DFT results

Formula	Symmetry	Case	Method	Remark	Surface energy [J m⁻²]
LaYAg2	Fm-3m	(110) surface, 13.0 Å film	HSE06	doubtful: it includes the strain energy of another functional's geometry	0.90
CaIn₃Bi₂	C2/c	(100) surface, t_film = 10.6 Å	PBEsol	-	0.49
CrRh	Cmmm	(100) surface, t_film = 11.4 Å	r²SCAN+rVV10	-	3.36
Ta₅Mo₂	I4/mmm	(001) surface, t_film = 11.4 Å	PBEsol	-	3.16
Cs₂NaCrF₆	Fm-3m	(110) surface, t_film = 9.2 Å	r²SCAN+rVV10	-	0.55
IrIn₂O₆	Pnnm	(001) surface, t_film = 17.4 Å	PET-MAD-S 1.6 (machine-learned potential)	-	1.51
ScRhAs	P-62m	(10-10) surface, t_film = 17.0 Å	MACE-MPA-0 (machine-learned potential)	-	1.42
NaMn3O6	C2/m	(010) surface, 4.2 Å film	PBEsol	-	1.40
Zr₅MoRh₄	P4/mmm	(110) surface, t_film = 7.0 Å	vdW-DF2	doubtful: it includes the strain energy of another functional's geometry	1.48
WNi₃Zn₂	P4/mmm	(110) surface, t_film = 3.8 Å	PBEsol	-	2.31
Li₂SrAg₂P₂	R-3m	(10-11) surface, t_film = 3.7 Å	rev-vdW-DF2	doubtful: it includes the strain energy of another functional's geometry	1.08
TaNb₂O₆	P4₂/mnm	(001) surface, t_film = 13.1 Å	HSE06	doubtful: it includes the strain energy of another functional's geometry	1.20
ZrAgAl	P-62m	(10-10) surface, t_film = 5.9 Å	optPBE-vdW	doubtful: it includes the strain energy of another functional's geometry	1.79
Hf₄FeSi	P4/mcc	(101) surface, t_film = 4.1 Å	HSE06	doubtful: it includes the strain energy of another functional's geometry	2.01
In3AsS2	Immm	(010) surface, 11.1 Å film	LDA	doubtful: it includes the strain energy of another functional's geometry	0.44
Cu₂CdGeSSe₃	Cm	(010) surface, t_film = 8.0 Å	HSE06	-	0.44